Computed values

Compound; Space group; Theory; Remark; Result
La2SiN2S2; P21/c; r2SCAN+rVV10; -; net magnetic moment 0.00 μB per atom
O6SnSr2W; P-62c; r2SCAN; -; formation energy -2.48 eV per atom
Cu2O5Ru; P2/m; r2SCAN; -; net magnetic moment 0.02 μB per atom
Fe2O7Ti2; Cc; r2SCAN+U; -; bulk modulus 203 GPa
Co3(BO3)2; Pnnm; r2SCAN+U; -; calculated band gap 3.17 eV
AgAu2O4; Cmmm; r2SCAN; -; "density 8.59 g/cm³; energy above competing phases 80 meV/atom; cohesive energy 3.12 eV/atom"
CuHfO3; P63cm; r2SCAN+U; -; formation energy -2.57 eV per atom
Co2SiPN4; I-4; r2SCAN; -; "shear modulus 106 GPa; Young's modulus 274 GPa"
FeMgNiSe4Sn; P63mc; HSE06+D3; -; "largest atomic moment 3.52 μB; magnetisation 0.15 T"
Cu3BeO4; P42/mmc; PBE0; -; calculated band gap 3.26 eV
FeIn2MnO6; Ibca; r2SCAN+U; the magnetic order is undecided; "largest atomic moment 4.00 μB; magnetisation 0.00 T; lead of parallel spins over the best other order -14 meV per magnetic atom"
Ga2TiV5; P42/mcm; r2SCAN; -; net magnetic moment 0.00 μB per atom